Computed values

Crystal & Space group & Case & Method & Remark & Result \\
\hline
TaWSi$_{4}$ & P4/mmm, no. 123 & - & DFT-LDA & - & density of states within about 0.2 eV of the Fermi energy 0.212 states/eV per atom \\
cubic Nb$_{3}$Sn & - & +0.5% isotropic strain within the (001) plane & DFT-LDA & - & density of states within about 0.2 eV of the Fermi energy 1.387 states/eV per atom \\
Li$_{2}$PtGa & F$\bar{4}$3m, no. 216 & - & DFT-LDA & - & density of states within about 0.2 eV of the Fermi energy 0.329 states/eV per atom; Fermi velocity averaged over the Fermi surface 8.892 10⁵ m/s \\
NbSiC & P4/nmm, no. 129 & - & revPBE & - & density of states within about 0.2 eV of the Fermi energy 0.486 states/eV per atom \\
LaH & P6$_{3}$/mmc, no. 194 & - & DFT-LDA & - & density of states within about 0.2 eV of the Fermi energy 0.666 states/eV per atom; Fermi velocity averaged over the Fermi surface 3.400 10⁵ m/s \\
NiAs-type PtSn & - & - & revPBE & - & density of states within about 0.2 eV of the Fermi energy 0.361 states/eV per atom; Fermi velocity averaged over the Fermi surface 9.882 10⁵ m/s \\
VTaN$_{2}$ & Imm2, no. 44 & - & GGA-PBE & doubtful & density of states within about 0.2 eV of the Fermi energy 0.092 states/eV per atom \\
CrB-type TaB & - & - & revPBE & - & density of states within about 0.2 eV of the Fermi energy 0.205 states/eV per atom; Fermi velocity averaged over the Fermi surface 6.678 10⁵ m/s \\